First-principles data

We ran r2SCAN+rVV10 on the band of the Ge-H stretch of GeH2 bonded to two Si (4 modes per cell) at the reacting site before the step H* + H* → H2(g) (with one atom from each of two neighbouring top atoms that aren't dimerised (GeH-H and GeH-H); each site atom also has an outer H) on H-covered Si(001)-2×1 (2.4 nm² cell) and found that its mean harmonic wavenumber weighted by IR intensity is 2095 cm-1, its Morse-corrected vibrational frequency is 2016 cm-1 and its vibrational wavenumber in the harmonic approximation with hydrogen exchanged for deuterium is 1491 cm-1.